Within DFT-PBEsol, Ir5V2Nb [Amm2] is found to have an energy of formation of -0.51 eV per atom. Within DFT (LDA), TaPt2SeS4Te [Cm] (remark: doubtful: it includes the strain energy of another functional's geometry) is found to have an energy of formation of -0.64 eV per atom. Within SCAN, Fr2GeP2 [Ibam] is found to have an energy of formation of -0.45 eV per atom. SnSrBa2Te4 [Amm2] was studied in DFT (LDA) (remark: doubtful: it includes the strain energy of another functional's geometry), where its energy of formation equals -1.41 eV per atom. AlAg5Co2 [P4mm] was studied in BEEF-vdW (remark: doubtful: it includes the strain energy of another functional's geometry), where its energy of formation equals 0.13 eV per atom. ordered Cd0.5Zn0.375Hg0.125Se0.5Te0.5 [Cm] was studied in DFT-r2SCAN (remark: doubtful: it includes the strain energy of another functional's geometry), where its energy of formation equals -0.55 eV per atom. manganese diantimonide [Pa-3] was studied in DFT-r2SCAN, where its energy of formation equals -0.09 eV per atom. Within DFT-PBEsol, Zr5Ti3O4 [Cm] is found to have an energy of formation of -1.84 eV per atom. AuRa2O3 [Immm] was studied in DFT-HSE06 (remark: doubtful: it includes the strain energy of another functional's geometry), where its energy of formation equals -1.66 eV per atom. Cu12AlLi3 [Im-3m] was studied in DFT-PBEsol, where its energy of formation equals -0.06 eV per atom. Within PET-MAD-S 1.6+D3(BJ) (machine-learned potential), lithium thiogallate [I-42d] is found to have an energy of formation of -1.28 eV per atom. Within AM05, HgCu2SiTe2S2 [Fmm2] (remark: doubtful: it includes the strain energy of another functional's geometry) is found to have an energy of formation of -0.16 eV per atom. Within SevenNet-0 (machine-learned potential), Al3CoRu2 [I4/mmm] is found to have an energy of formation of -0.67 eV per atom. CdNaRbO2 [C2/c] was studied in r²SCAN+D3(BJ)-ATM, where its energy of formation equals -1.35 eV per atom. Zn2Mo3N [P4_132] was studied in DFT-HSE06 (remark: doubtful: it includes the strain energy of another functional's geometry), where its energy of formation equals -0.14 eV per atom. AlY4S6 [C2] was studied in DFT-r2SCAN, where its energy of formation equals -2.02 eV per atom. BSe [R3m] was studied in rev-vdW-DF2 (remark: doubtful: it includes the strain energy of another functional's geometry), where its energy of formation equals -0.13 eV per atom. ScPt2Si [Cmcm] was studied in rVV10 (remark: doubtful: it includes the strain energy of another functional's geometry), where its energy of formation equals -1.04 eV per atom. Ti3GaC [C2/m] was studied in PET-MAD-S 1.6 (machine-learned potential), where its energy of formation equals -0.72 eV per atom. Within SevenNet-0+D3(BJ) (machine-learned potential), ordered K1.5Rb0.5Al2As2O [P1] is found to have an energy of formation of -1.09 eV per atom. Within PET-OMat-S (machine-learned potential), Pt3RuY4 [P4/mmm] is found to have an energy of formation of -0.99 eV per atom. Cu3W3MoYO12 [R-3] was studied in DFT-HSE06, where its energy of formation equals -1.71 eV per atom. Within rVV10, W2Mo3S6Se4 [Cm] is found to have an energy of formation of -0.78 eV per atom. ordered In0.2Al0.6Ga0.2Sb [Cm] was studied in DFT-HSE06 (remark: doubtful: it includes the strain energy of another functional's geometry), where its energy of formation equals -0.26 eV per atom.